beta-silicon nitride, Zr_Si, spin-polarized, total moment 0 μB at charge state 0 and 1 μB at charge state -1
functional: DD-r2SCAN
remark: such values missed their lab check
0 K emission peak width (FWHM) for capture of a CBM electron by the 0 charge state: 0.51 eV
emission FWHM at 0 K for hole capture in charge state -1: 0.58 eV

4H-silicon carbide, Ir_Si, h configuration on the Si sublattice, M(q = -1) = 2 μ_B, M(q = -2) = 3 μ_B
functional: DD-r2SCAN
remark: such values missed their lab check
emission FWHM at 0 K for hole capture in charge state -2: 0.37 eV

alpha-quartz SiO2 (space group P3221), Hf on Si's site next to a vacancy of O, net spin 0 μB at charge 0 and 1 μB at charge -1
functional: HSE06
remark: the same atoms are lower as another defect; such values missed their lab check
emission FWHM at 0 K for hole capture in charge state -1: 0.60 eV

β-gallium oxide, Hg_Ga, Ga site with O coordination number 6 and average bond distance 2.00 Å, supercell moment 1 μB for charge 0, 0 μB for charge -1
functional: HSE06
remark: such values missed their lab check
0 K emission peak width (FWHM) for capture of a CBM electron by the 0 charge state: 0.49 eV

Si2N2O (space group Cmc21), vacancy of Si, net spin 1 μB at charge -1 and 0 μB at charge -2, in a metastable form at charge -2
functional: HSE06
remark: one charge is never the lowest (negative U); such values missed their lab check
0 K emission peak width (FWHM) for capture of a CBM electron by the -1 charge state: 0.72 eV

α-Al2O3 (space group R-3c), Rh on Al's site, net spin 1 μB at charge -3 and 0 μB at charge -4
functional: r²SCAN
remark: one charge is never the lowest (negative U); an unsure charge correction; such values missed their lab check
emission FWHM at 0 K for hole capture in charge state -4: 0.61 eV

diamond-cubic Ge (space group Fd-3m), vacancy of Ge next to interstitial H, net spin 1 μB at charge 0 and 0 μB at charge -1
functional: DD-r2SCAN
remark: the spin is unsure; a lower electronic state was found; such values missed their lab check
0 K emission peak width (FWHM) for capture of a CBM electron by the 0 charge state: 0.08 eV
emission FWHM at 0 K for hole capture in charge state -1: 0.04 eV

zinc-blende Si0.5Ge0.5, v_Si-F_i associate, ordered compound, not a random alloy, M_tot(q = -1) = 2 μB, M_tot(q = -2) = 1 μB
functional: HSE06
remark: the same atoms are lower as another defect; the spin is unsure; such values missed their lab check
emission FWHM at 0 K for hole capture in charge state -2: 0.11 eV

m-hafnium oxide, Pd_Hf, total spin moment of 1 μB in the -1 charge state and 0 μB in the -2 charge state, with a metastable structure in the -2 charge state
functional: HISS
remark: a lower electronic state was found; such values missed their lab check
0 K emission peak width (FWHM) for capture of a CBM electron by the -1 charge state: 0.56 eV

gallium nitride (GaN), Ru_Ga, spin-polarized, total moment 0 μB at charge state +1 and 1 μB at charge state 0
functional: HSE06
remark: such values missed their lab check
emission FWHM at 0 K for hole capture in charge state 0: 0.44 eV

IGZO (InGaZnO4) (space group #10), Ag_Ga, no cation disorder, net spin moment per supercell 1 μB in charge state -1 and 0 μB in charge state -2
functional: DD-r2SCAN
remark: such values missed their lab check
emission FWHM at 0 K for hole capture in charge state -2: 0.48 eV

bixbyite In2O3 (space group Ia-3), Li on In's site, on the In site with 6 O neighbours at a mean 2.19 Å, net spin 1 μB at charge +1 and 0 μB at charge 0
functional: DD-r2SCAN
remark: the same atoms are lower as another defect; such values missed their lab check
0 K emission peak width (FWHM) for capture of a CBM electron by the +1 charge state: 0.48 eV

monoclinic zirconia (space group #14), Rh_Zr, total spin moment of 1 μB in the -4 charge state and 0 μB in the -5 charge state, with a metastable structure in the -5 charge state
functional: DD-r2SCAN
remark: one charge is never the lowest (negative U); it has rearranged away from the named sites; a lower electronic state was found; one vibration describes it poorly; the host also self-traps holes; such values missed their lab check
emission FWHM at 0 K for hole capture in charge state -5: 0.41 eV

wurtzite AlN (space group P63mc), Si on N's site, net spin 1 μB at charge 0 and 0 μB at charge -1
functional: r²SCAN
remark: such values missed their lab check
0 K emission peak width (FWHM) for capture of a CBM electron by the 0 charge state: 0.50 eV
emission FWHM at 0 K for hole capture in charge state -1: 0.48 eV

silicon (Si), Te_Si-v_Si associate, spin-polarized, total moment 2 μB at charge state 0 and 1 μB at charge state -1
functional: HISS
remark: the spin is unsure; such values missed their lab check
emission FWHM at 0 K for hole capture in charge state -1: 0.15 eV

ordered Hf0.5Zr0.5O2 (space group #7), Mn_Hf, spin-polarized, total moment 3 μB at charge state 0 and 4 μB at charge state -1
functional: HSE06
remark: such values missed their lab check
0 K emission peak width (FWHM) for capture of a CBM electron by the 0 charge state: 0.65 eV